[transition-state theory with Eckart tunneling on r2SCAN-D4//ωB97X-D3(BJ)] gas-phase H2O activation by Ru(dmbd)(CO)2 to form the oxidative addition product RuH(dmbd)(OH)(CO)2, dmbd: 2,3-dimethylbutadiene (remark: the same calculation in ωB97M-V missed its lab check on rates; part of the path wasn't followed, so the barrier may be higher; may be far slower at low pressure): log10 k at 100 °C (high-pressure limit, k in cm³ molecule⁻¹ s⁻¹) = -25.4, log10 k at 200 °C (high-pressure limit, k in cm³ molecule⁻¹ s⁻¹) = -23.0, log10 k at 300 °C (high-pressure limit, k in cm³ molecule⁻¹ s⁻¹) = -21.3, log10 k at 400 °C (high-pressure limit, k in cm³ molecule⁻¹ s⁻¹) = -20.1
[transition-state theory with Eckart tunneling on PW6B95-D3(BJ)//ωB97X-D3(BJ)] gas-phase addition of HCl to MoOCl3 to form Mo(OH)Cl4 (remark: not checked against measurements; may be far slower at low pressure): log10 k at 100 °C (high-pressure limit, k in cm³ molecule⁻¹ s⁻¹) = -20.7, log10 k at 200 °C (high-pressure limit, k in cm³ molecule⁻¹ s⁻¹) = -19.3, log10 k at 300 °C (high-pressure limit, k in cm³ molecule⁻¹ s⁻¹) = -18.3, log10 k at 400 °C (high-pressure limit, k in cm³ molecule⁻¹ s⁻¹) = -17.6
[transition-state theory with Eckart tunneling on PBE0-D3(BJ)//ωB97X-D3(BJ)] formation of ReCl4 and HCl from ReCl5 and a free H atom via gas-phase abstraction (remark: not checked against measurements; strong spin-orbit coupling is left out): log10 k at 100 °C (high-pressure limit, k in cm³ molecule⁻¹ s⁻¹) = -11.2, log10 k at 200 °C (high-pressure limit, k in cm³ molecule⁻¹ s⁻¹) = -11.1, log10 k at 300 °C (high-pressure limit, k in cm³ molecule⁻¹ s⁻¹) = -10.9, log10 k at 400 °C (high-pressure limit, k in cm³ molecule⁻¹ s⁻¹) = -10.8
[transition-state theory with Eckart tunneling on r2SCAN-D4//ωB97X-D3(BJ)] the gas-phase protolysis SiHCl3 + (CH3)2NNH2 → SiCl3NHN(CH3)2 + H2 (remark: the same calculation in ωB97M-V missed its lab check on rates): log10 k at 100 °C (high-pressure limit, k in cm³ molecule⁻¹ s⁻¹) = -33.2, log10 k at 200 °C (high-pressure limit, k in cm³ molecule⁻¹ s⁻¹) = -29.7, log10 k at 300 °C (high-pressure limit, k in cm³ molecule⁻¹ s⁻¹) = -27.2, log10 k at 400 °C (high-pressure limit, k in cm³ molecule⁻¹ s⁻¹) = -25.5
[transition-state theory with Eckart tunneling on PW6B95-D3(BJ)//ωB97X-D3(BJ)] protolytic elimination of HBr from TiBr4 + HCl to form TiBr3Cl in the gas phase (remark: the same calculation in ωB97M-V missed its lab check on rates): log10 k at 100 °C (high-pressure limit, k in cm³ molecule⁻¹ s⁻¹) = -19.9, log10 k at 200 °C (high-pressure limit, k in cm³ molecule⁻¹ s⁻¹) = -18.2, log10 k at 300 °C (high-pressure limit, k in cm³ molecule⁻¹ s⁻¹) = -17.1, log10 k at 400 °C (high-pressure limit, k in cm³ molecule⁻¹ s⁻¹) = -16.2
[transition-state theory with Eckart tunneling on PW6B95-D3(BJ)//ωB97X-D3(BJ)] the gas-phase reaction Hf(CH3)2Cp2 + HOSiH2OSiH2OH → Hf(OSiH2OSiH2OH)(CH3)Cp2 + CH4, second reactant: a molecular model of a pair of neighbouring silanols; surface modeled: silica (remark: not checked against measurements; a proton relay through the neighboring OH wasn't searched, and can be far lower): log10 k at 100 °C (high-pressure limit, k in cm³ molecule⁻¹ s⁻¹) = -17.2, log10 k at 200 °C (high-pressure limit, k in cm³ molecule⁻¹ s⁻¹) = -17.3, log10 k at 300 °C (high-pressure limit, k in cm³ molecule⁻¹ s⁻¹) = -17.4, log10 k at 400 °C (high-pressure limit, k in cm³ molecule⁻¹ s⁻¹) = -17.4
[transition-state theory with Eckart tunneling on r2SCAN-D4//ωB97X-D3(BJ)] gas-phase reaction MoO2Br2 + SiH3OSiOSiH3 → MoO2(SiBr(OSiH3)2)Br, second reactant: a molecular model of a twofold Si, which is a silylene; surface modeled: silica (remark: not checked against measurements; in ωB97M-V at 300 °C it's limited by collisions, so only an upper bound; overstated, as the saddle lies below the reactants): log10 k at 100 °C (high-pressure limit, k in cm³ molecule⁻¹ s⁻¹) = -9.6, log10 k at 200 °C (high-pressure limit, k in cm³ molecule⁻¹ s⁻¹) = -9.6, log10 k at 300 °C (high-pressure limit, k in cm³ molecule⁻¹ s⁻¹) = -9.5, log10 k at 400 °C (high-pressure limit, k in cm³ molecule⁻¹ s⁻¹) = -9.5
[transition-state theory with Eckart tunneling on ωB97M-V//ωB97X-D3(BJ)] gas-phase formation of ReHCl4 and SiH3SiH2Cl from ReCl5 and Si2H6 via ligand exchange (remark: not checked against measurements; strong spin-orbit coupling is left out): log10 k at 100 °C (high-pressure limit, k in cm³ molecule⁻¹ s⁻¹) = -20.1, log10 k at 200 °C (high-pressure limit, k in cm³ molecule⁻¹ s⁻¹) = -18.9, log10 k at 300 °C (high-pressure limit, k in cm³ molecule⁻¹ s⁻¹) = -18.1, log10 k at 400 °C (high-pressure limit, k in cm³ molecule⁻¹ s⁻¹) = -17.5
[transition-state theory with Eckart tunneling on ωB97M-V//ωB97X-D3(BJ)] homogeneous gas reaction SiH(CH3)3 + OH → SiH(CH2)(CH3)2 + H2O (abstraction route): log10 k at 100 °C (high-pressure limit, k in cm³ molecule⁻¹ s⁻¹) = -12.8, log10 k at 200 °C (high-pressure limit, k in cm³ molecule⁻¹ s⁻¹) = -12.7, log10 k at 300 °C (high-pressure limit, k in cm³ molecule⁻¹ s⁻¹) = -12.7, log10 k at 400 °C (high-pressure limit, k in cm³ molecule⁻¹ s⁻¹) = -12.6
[transition-state theory with Eckart tunneling on CCSD(T)//ωB97X-D3(BJ)] homogeneous gas-phase silylation step ZnCl2 + SiH2Cl2 → Zn(SiHCl2)Cl + HCl (remark: not checked against measurements; its basis overbinds saddles with such heavy atoms, so the barrier is probably too low): log10 k at 100 °C (high-pressure limit, k in cm³ molecule⁻¹ s⁻¹) = -36.8, log10 k at 200 °C (high-pressure limit, k in cm³ molecule⁻¹ s⁻¹) = -31.8, log10 k at 300 °C (high-pressure limit, k in cm³ molecule⁻¹ s⁻¹) = -28.5, log10 k at 400 °C (high-pressure limit, k in cm³ molecule⁻¹ s⁻¹) = -26.2
[transition-state theory with Eckart tunneling on r2SCAN-D4//ωB97X-D3(BJ)] the gas-phase ligand exchange Al(CH3)2Cl + Si2H6 → AlH(CH3)Cl + CH3SiH2SiH3 (remark: not checked against measurements): log10 k at 100 °C (high-pressure limit, k in cm³ molecule⁻¹ s⁻¹) = -27.5, log10 k at 200 °C (high-pressure limit, k in cm³ molecule⁻¹ s⁻¹) = -24.9, log10 k at 300 °C (high-pressure limit, k in cm³ molecule⁻¹ s⁻¹) = -23.2, log10 k at 400 °C (high-pressure limit, k in cm³ molecule⁻¹ s⁻¹) = -21.9
[transition-state theory with Eckart tunneling on ωB97M-V//ωB97X-D3(BJ)] gas-phase reaction Si(CH3)2(N(CH3)2)2 + cyclo[NHSiH2NHSiH2] → Si(CH3)2(N(CH3)2)(NHSiH2NHSiH2N(CH3)2), second reactant: a molecular model of a silazane ring of two Si; surface modeled: silicon nitride (remark: not checked against measurements; a structure keeps a stray imaginary mode): log10 k at 100 °C (high-pressure limit, k in cm³ molecule⁻¹ s⁻¹) = -23.7, log10 k at 200 °C (high-pressure limit, k in cm³ molecule⁻¹ s⁻¹) = -22.3, log10 k at 300 °C (high-pressure limit, k in cm³ molecule⁻¹ s⁻¹) = -21.3, log10 k at 400 °C (high-pressure limit, k in cm³ molecule⁻¹ s⁻¹) = -20.6
[transition-state theory with Eckart tunneling on PW6B95-D3(BJ)//ωB97X-D3(BJ)] gas-phase addition MoO2(acac)2 + NH3 → MoO(acac)2(NH2)(OH), acac: acetylacetonate (remark: not checked against measurements; may be far slower at low pressure): log10 k at 100 °C (high-pressure limit, k in cm³ molecule⁻¹ s⁻¹) = -33.1, log10 k at 200 °C (high-pressure limit, k in cm³ molecule⁻¹ s⁻¹) = -29.2, log10 k at 300 °C (high-pressure limit, k in cm³ molecule⁻¹ s⁻¹) = -26.6, log10 k at 400 °C (high-pressure limit, k in cm³ molecule⁻¹ s⁻¹) = -24.7
[transition-state theory with Eckart tunneling on ωB97M-V//ωB97X-D3(BJ)] homogeneous gas-phase silylation step In(CH3)3 + SiH4 → In(SiH3)(CH3)2 + CH4 (remark: not checked against measurements): log10 k at 100 °C (high-pressure limit, k in cm³ molecule⁻¹ s⁻¹) = -34.4, log10 k at 200 °C (high-pressure limit, k in cm³ molecule⁻¹ s⁻¹) = -30.0, log10 k at 300 °C (high-pressure limit, k in cm³ molecule⁻¹ s⁻¹) = -27.1, log10 k at 400 °C (high-pressure limit, k in cm³ molecule⁻¹ s⁻¹) = -24.9
[transition-state theory with Eckart tunneling on ωB97M-V//ωB97X-D3(BJ)] gas-phase ligand exchange Si(CH3)3(N(CH3)2) + Al(CH3)3 → Si(CH3)4 + Al(N(CH3)2)(CH3)2 (remark: not checked against measurements): log10 k at 100 °C (high-pressure limit, k in cm³ molecule⁻¹ s⁻¹) = -26.8, log10 k at 200 °C (high-pressure limit, k in cm³ molecule⁻¹ s⁻¹) = -24.8, log10 k at 300 °C (high-pressure limit, k in cm³ molecule⁻¹ s⁻¹) = -23.4, log10 k at 400 °C (high-pressure limit, k in cm³ molecule⁻¹ s⁻¹) = -22.4
[transition-state theory with Eckart tunneling on PW6B95-D3(BJ)//ωB97X-D3(BJ)] gas-phase reaction Hf(N(CH3)2)3Cp + HOSiH2OSiH2OH → Hf(OSiH2OSiH2OH)(N(CH3)2)2Cp + HN(CH3)2, second reactant: a molecular model of a pair of neighbouring silanols; surface modeled: silica (remark: not checked against measurements; a proton relay through the neighboring OH wasn't searched, and can be far lower; overstated, as the saddle lies below the reactants): log10 k at 100 °C (high-pressure limit, k in cm³ molecule⁻¹ s⁻¹) = -12.1, log10 k at 200 °C (high-pressure limit, k in cm³ molecule⁻¹ s⁻¹) = -13.5, log10 k at 300 °C (high-pressure limit, k in cm³ molecule⁻¹ s⁻¹) = -14.3, log10 k at 400 °C (high-pressure limit, k in cm³ molecule⁻¹ s⁻¹) = -14.9
[transition-state theory with Eckart tunneling on r2SCAN-D4//ωB97X-D3(BJ)] gas-phase oxidative addition of CH3CH2I to Ni(CO)3 to form Ni(C2H5)I(CO)3 (remark: the same calculation in ωB97M-V missed its lab check on rates; may be far slower at low pressure; backside and radical paths weren't searched): log10 k at 100 °C (high-pressure limit, k in cm³ molecule⁻¹ s⁻¹) = -24.5, log10 k at 200 °C (high-pressure limit, k in cm³ molecule⁻¹ s⁻¹) = -22.4, log10 k at 300 °C (high-pressure limit, k in cm³ molecule⁻¹ s⁻¹) = -21.0, log10 k at 400 °C (high-pressure limit, k in cm³ molecule⁻¹ s⁻¹) = -20.0
[transition-state theory with Eckart tunneling on ωB97M-V//ωB97X-D3(BJ)] gas-phase protolysis Rh(C2H4)2(acac) + HCOOH → Rh(C2H4)2(HCOO) + Hacac, Hacac: acetylacetone (enol), acac: acetylacetonate (remark: this method missed its lab check on rates): log10 k at 100 °C (high-pressure limit, k in cm³ molecule⁻¹ s⁻¹) = -14.6, log10 k at 200 °C (high-pressure limit, k in cm³ molecule⁻¹ s⁻¹) = -14.3, log10 k at 300 °C (high-pressure limit, k in cm³ molecule⁻¹ s⁻¹) = -14.3, log10 k at 400 °C (high-pressure limit, k in cm³ molecule⁻¹ s⁻¹) = -14.3
[transition-state theory with Eckart tunneling on CCSD(T)//ωB97X-D3(BJ)] protolytic elimination of CH4 from Zn(CH3)2 + HI to form Zn(CH3)I in the gas phase (remark: the same calculation in ωB97M-V missed its lab check on rates; its basis overbinds saddles with such heavy atoms, so the barrier is probably too low): log10 k at 100 °C (high-pressure limit, k in cm³ molecule⁻¹ s⁻¹) = -16.8, log10 k at 200 °C (high-pressure limit, k in cm³ molecule⁻¹ s⁻¹) = -15.9, log10 k at 300 °C (high-pressure limit, k in cm³ molecule⁻¹ s⁻¹) = -15.3, log10 k at 400 °C (high-pressure limit, k in cm³ molecule⁻¹ s⁻¹) = -14.8
[transition-state theory with Eckart tunneling on PBE0-D3(BJ)//ωB97X-D3(BJ)] the gas-phase ligand exchange RuF5 + AlH3 → RuHF4 + AlH2F (remark: not checked against measurements; part of the path wasn't followed, so the barrier may be higher; overstated, as the saddle lies below the reactants; the pair may be trapped as a complex): log10 k at 100 °C (high-pressure limit, k in cm³ molecule⁻¹ s⁻¹) = -9.4, log10 k at 200 °C (high-pressure limit, k in cm³ molecule⁻¹ s⁻¹) = -9.5, log10 k at 300 °C (high-pressure limit, k in cm³ molecule⁻¹ s⁻¹) = -9.8, log10 k at 400 °C (high-pressure limit, k in cm³ molecule⁻¹ s⁻¹) = -10.1
[transition-state theory with Eckart tunneling on r2SCAN-D4//ωB97X-D3(BJ)] protolytic elimination of HN(CH3)2 from SiH3N(CH3)2 + HI to form SiH3I in the gas phase (remark: the same calculation in ωB97M-V missed its lab check on rates; overstated, as the saddle lies below the reactants): log10 k at 100 °C (high-pressure limit, k in cm³ molecule⁻¹ s⁻¹) = -11.0, log10 k at 200 °C (high-pressure limit, k in cm³ molecule⁻¹ s⁻¹) = -11.6, log10 k at 300 °C (high-pressure limit, k in cm³ molecule⁻¹ s⁻¹) = -12.0, log10 k at 400 °C (high-pressure limit, k in cm³ molecule⁻¹ s⁻¹) = -12.3
[transition-state theory with Eckart tunneling on CCSD(T)//ωB97X-D3(BJ)] gas-phase formation of SiCl3I and SiH3I from SiHCl3 and SiH2I2 via ligand exchange (remark: not checked against measurements; its basis overbinds saddles with such heavy atoms, so the barrier is probably too low): log10 k at 100 °C (high-pressure limit, k in cm³ molecule⁻¹ s⁻¹) = -43.7, log10 k at 200 °C (high-pressure limit, k in cm³ molecule⁻¹ s⁻¹) = -37.6, log10 k at 300 °C (high-pressure limit, k in cm³ molecule⁻¹ s⁻¹) = -33.6, log10 k at 400 °C (high-pressure limit, k in cm³ molecule⁻¹ s⁻¹) = -30.8
[transition-state theory with Eckart tunneling on PBE0-D3(BJ)//ωB97X-D3(BJ)] gas-phase ligand exchange RuCp2 + AlCl3 → RuCpCl + AlCpCl2 (remark: not checked against measurements; in ωB97M-V at 300 °C it's limited by the products' separation, so only an upper bound): log10 k at 100 °C (high-pressure limit, k in cm³ molecule⁻¹ s⁻¹) = -39.2, log10 k at 200 °C (high-pressure limit, k in cm³ molecule⁻¹ s⁻¹) = -32.1, log10 k at 300 °C (high-pressure limit, k in cm³ molecule⁻¹ s⁻¹) = -27.5, log10 k at 400 °C (high-pressure limit, k in cm³ molecule⁻¹ s⁻¹) = -24.3
[transition-state theory with Eckart tunneling on PBE0-D3(BJ)//ωB97X-D3(BJ)] gas-phase reaction Al(CH3)3 + Si(NH2)4 → Al(CH3)2(NH2) + Si(CH3)(NH2)3, second reactant: a molecular model of an amino group; surface modeled: silicon nitride (remark: not checked against measurements): log10 k at 100 °C (high-pressure limit, k in cm³ molecule⁻¹ s⁻¹) = -19.7, log10 k at 200 °C (high-pressure limit, k in cm³ molecule⁻¹ s⁻¹) = -18.8, log10 k at 300 °C (high-pressure limit, k in cm³ molecule⁻¹ s⁻¹) = -18.2, log10 k at 400 °C (high-pressure limit, k in cm³ molecule⁻¹ s⁻¹) = -17.8